Calculations on an N atom (in C6H16HfN2; bonded to 2 C and Hf, and to Hf of the surface) of the adsorbed product of the step O-H* + O-Hf(NEtMe)3* → (O)2Hf(NEtMe)2* + HNEtMe (earlier: Hf(NEtMe)4 binds at O-H and loses NEtMe as HNEtMe) on hydroxylated monoclinic HfO2(-111), with 2.3 terminal OH and 2.3 bridging OH per nm² (coverage 0.76 per nm²) with PBEsol ΔSCF on r²SCAN+rVV10 geometries (remark: not checked against measurements; the product may have lower forms) yield a core-level N 1s binding-energy shift (relative to N bonded to 2 C and Hf in gaseous Hf(NEtMe)4) of -0.26 eV.
With HSE06 ΔSCF, we obtain for an N atom (bonded to 3 Si at 1.70 to 1.84 Å; 1.7 Å from the defect's centre; 1.3 Å into the amorphous Si3N4 from the interface) at a Si dangling bond (backed by three N) (charge +1; 2.5 Å into the amorphous Si3N4 from the interface) in a stack of atomistic model 2 of a layer of SiO$_2$ on top of Si$_3$N$_4$ (remark: atoms' shifts narrowly missed their lab check; one small model of the interface) a core-level N 1s binding-energy shift (relative to the mean line inside the amorphous Si3N4 without the defect) of 1.78 eV.